Simulation summary

crystal; case; theory; remark; result
single gas-phase pair of neutral Nb and Sn atoms; ΔE = E_pair − ΣE_atom, lowest electronic state identified; scalar-relativistic ωB97M-V; not checked against measurements; interatomic potential energy U(r) at r = 2.4 Å -1.331 eV
single gas-phase pair of neutral Zr and Cs atoms; ΔE = E_pair − ΣE_atom, lowest electronic state identified; scalar-relativistic PBE0; not checked against measurements; "interatomic potential energy U(r) at r = 0.35 Å 8443.6 eV; interatomic potential energy U(r) at r = 0.4 Å 5797.4 eV; interatomic potential energy U(r) at r = 0.45 Å 4166.3 eV; interatomic potential energy U(r) at r = 0.5 Å 3099.9 eV; interatomic potential energy U(r) at r = 0.6 Å 1789.6 eV; interatomic potential energy U(r) at r = 0.7 Å 1046.9 eV"
single gas-phase pair of neutral Mg and Ca atoms; ΔE = E_pair − ΣE_atom, lowest electronic state identified; scalar-relativistic PBE0; not checked against measurements; "interatomic potential energy U(r) at r = 2.6 Å 1.207 eV; interatomic potential energy U(r) at r = 2.8 Å 0.628 eV; interatomic potential energy U(r) at r = 3 Å 0.261 eV; interatomic potential energy U(r) at r = 3.25 Å 0.008 eV; interatomic potential energy U(r) at r = 3.5 Å -0.108 eV"
single gas-phase pair of neutral Sc and Se atoms; ΔE = E_pair − ΣE_atom, lowest electronic state identified; scalar-relativistic Hartree-Fock; not checked against measurements; "interatomic potential energy U(r) at r = 0.6 Å 708.7 eV; interatomic potential energy U(r) at r = 0.7 Å 436.0 eV; interatomic potential energy U(r) at r = 0.8 Å 283.0 eV; interatomic potential energy U(r) at r = 0.9 Å 186.5 eV; interatomic potential energy U(r) at r = 1 Å 122.0 eV; interatomic potential energy U(r) at r = 1.1 Å 80.48 eV"
single gas-phase pair of neutral Na and V atoms; ΔE = E_pair − ΣE_atom, lowest electronic state identified; scalar-relativistic r2SCAN; "not checked against measurements; r2SCAN's free V atom has a configuration that isn't the lowest in CCSD(T)"; "interatomic potential energy U(r) at r = 0.7 Å 191.0 eV; interatomic potential energy U(r) at r = 0.8 Å 126.6 eV; interatomic potential energy U(r) at r = 0.9 Å 86.65 eV; interatomic potential energy U(r) at r = 1 Å 57.33 eV; interatomic potential energy U(r) at r = 1.1 Å 37.16 eV; interatomic potential energy U(r) at r = 1.2 Å 23.91 eV"
an isolated pair of neutral He and Ti atoms; lowest electronic state found, relative to the separate atoms; scalar-relativistic PBE0; not checked against measurements; "interatomic potential energy U(r) at r = 1.2 Å 5.648 eV; interatomic potential energy U(r) at r = 1.3 Å 3.573 eV; interatomic potential energy U(r) at r = 1.4 Å 2.230 eV; interatomic potential energy U(r) at r = 1.5 Å 1.402 eV; interatomic potential energy U(r) at r = 1.6 Å 0.902 eV; interatomic potential energy U(r) at r = 1.8 Å 0.433 eV"
an isolated pair of neutral Fe and Rh atoms; lowest electronic state found, relative to the separate atoms; scalar-relativistic CCSD(T); not checked against measurements; "interatomic potential energy U(r) at r = 0.7 Å 543.1 eV; interatomic potential energy U(r) at r = 0.8 Å 306.8 eV; interatomic potential energy U(r) at r = 0.9 Å 180.0 eV; interatomic potential energy U(r) at r = 1 Å 107.2 eV; interatomic potential energy U(r) at r = 1.1 Å 63.63 eV; interatomic potential energy U(r) at r = 1.2 Å 37.33 eV"
an isolated pair of neutral Li atoms; lowest electronic state found, relative to the separate atoms; scalar-relativistic ωB97M-V; not checked against measurements; "interatomic potential energy U(r) at r = 0.05 Å 2024.3 eV; interatomic potential energy U(r) at r = 0.07 Å 1317.6 eV; interatomic potential energy U(r) at r = 0.1 Å 812.1 eV; interatomic potential energy U(r) at r = 0.125 Å 590.5 eV; interatomic potential energy U(r) at r = 0.15 Å 451.2 eV; interatomic potential energy U(r) at r = 0.2 Å 290.4 eV"